Simulation summary

amorphous In-Zn-O with In:Zn = 5:1, In atom (bonded to 5 O; 3.51 Å from the defect) at interstitial H (charge +1; as a hydroxyl; nearest metals Zn at 2.5 Å, In at 2.6 Å, In at 2.6 Å, In at 3.0 Å and Zn at 3.2 Å)
functional: r2SCAN meta-GGA
remark: not checked against measurements; a learned potential made the glass; without the cell's charged background, about 0.2 eV higher per unit of positive charge; with the core hole its sign may differ
In 1s XPS binding energy shift (initial-state approximation) referenced to the mean of all In sites in the defect-free film: -0.07 eV
ΔEB(In 1s, initial state) with respect to the same site in the defect-free cell: 0.03 eV

In-Ga-Zn oxide (amorphous, 3:2:1 metal atomic ratio), In atom (bonded to 6 O; 2.79 Å from the defect) at interstitial H (charge +1; as a hydroxyl; nearest metals In at 2.3 Å, In at 2.5 Å, In at 2.6 Å, Zn at 2.7 Å and In at 2.8 Å)
functional: r2SCAN meta-GGA
remark: not checked against measurements; a learned potential made the glass; without the cell's charged background, about 0.2 eV higher per unit of positive charge; with the core hole its sign may differ
In 1s XPS binding energy shift (initial-state approximation) referenced to the mean of all In sites in the defect-free film: -0.04 eV
ΔEB(In 1s, initial state) with respect to the same site in the defect-free cell: 0.21 eV